Calculated properties

We ran DFT (PBEsol) on the (11-20) face of CsICl6 (R-3m, No. 166) (t_film = 5.0 Å) and found that its E_vac − E_CBM is 5.14 eV.
We ran r2SCAN+D3(BJ) on a sheet of Bi2Sb2S3Te3 (P2/m) (3 layers) and found that its E_vac − E_CBM is 4.84 eV.
We ran DFT (PBEsol) on the (100) face of Rb2Si2Se5 (C2/c, No. 15) (t_film = 7.9 Å) and found that its E_vac − E_CBM is 2.33 eV.
We ran rVV10 on a two-dimensional crystal of CdBr2 (cadmium bromide) (R-3m, No. 166) (2L) and found that its E_vac − E_CBM is 4.59 eV.
We ran DFT (LDA) on the (100) surface of SrScIn (P4/nmm) (9.8 Å film) and found that its E_vac − E_CBM is 2.60 eV.
We ran DFT (PBEsol) on the (11-20) face of LiRbTeCl6 (P312, No. 149) (t_film = 6.6 Å) and found that its E_vac − E_CBM is 5.05 eV.
When the (100) face of GeSi2 (P21/m, No. 11) (11.0 Å thick hydrogen-passivated film) is calculated with hybrid DFT (HSE06), the E_vac − E_CBM is 3.47 eV.
When the (100) face of BaMg2As2 (barium magnesium arsenide) (I4/mmm, No. 139) (t_film = 8.6 Å) is calculated with hybrid DFT (HSE06), the E_vac − E_CBM is 3.27 eV.